[HSE06+D3(BJ)] rhombohedral Ga₃InSe₃S (space group R3m, No. 160), Al substituting for Ga (next to 1 Ga and 3 S), substitution level 1/12 (remark: doubtful: it includes the strain energy of another functional's geometry): substitutional energy = -0.5 eV
[TASK] Ba2CaAlGaP4 (space group Cm): average electron effective mass = 0.33 mₑ
[DFT-HSE06] Al₂NiRh, film, in (110) orientation,, around 12 angstroms thick, outermost aluminum swapped out for titanium: calculated band gap = 0.0 eV
[DFT-HSE06] rhombohedral CsClF₆ (space group R3̄, No. 148), (112̄0)-oriented surface, 3.9-Å-thick slab: surface energy = 0.1 J/m²
[GAM] CdGeP₂ chalcopyrite, Br substituting for P, substitution level 1/16: calculated maximum gap around the Fermi energy = 0.585 eV, calculated energy gap between occupied and unoccupied states = 0.585 eV; vs measured: CdGeP2 (chalcopyrite, I-42d): band gap = 1.72 eV (300 K, direct, undoped)
[SCAN] orthorhombic CaSr₂P₄ (space group Fdd2, No. 43), (010)-oriented surface, 8.6-Å-thick slab: calculated band gap = 1.3 eV
[rVV10] monoclinic Ta₂PtSe₆ (space group C2/m, No. 12), isolated sheet, 2 monolayers: energy of cleavage = 0.5 J/m²
[r²SCAN+D3(BJ)-ATM+SOC] cubic SnOsNbLi (space group F4̄3m, No. 216), (110)-oriented surface, 13.4-Å-thick slab: work function φ = 3.9 eV